Simulation summary

| formula | symmetry | method | result |
|---|---|---|---|
| tetragonal Y₂PtIn | P4/mmm | r²SCAN | mean Bader charge (Y) 1.63 e; mean Bader charge (Pt) -2.00 e; mean Bader charge (In) -1.26 e |
| orthorhombic K₂NaGaAs₂ | Ibam | r²SCAN+rVV10 | mean Bader charge (K) 0.75 e; mean Bader charge (Na) 0.79 e; mean Bader charge (Ga) 0.60 e; mean Bader charge (As) -1.45 e |
| orthorhombic Gd₂HfS₅ | Pnma | r²SCAN | mean Bader charge (Gd) 1.94 e; mean Bader charge (Hf) 2.25 e; mean Bader charge (S) -1.23 e |
| hexagonal TiSnS₂ | P6₃/mmc | r²SCAN | mean Bader charge (Ti) 1.68 e; mean Bader charge (Sn) 0.45 e; mean Bader charge (S) -1.07 e |